Formula & Case & Theory & Remark & ΔE_seg, most stable site, referenced to the like site in bulk Al3Sc (negative for binding) [eV] \\
\hline
Mn_Sc substitution at the Σ5 (310)[001] STGB in Cu3Au-type Al3Sc & 0.95 solute atoms/nm² & RPBE & not checked against measurements & -0.35 \\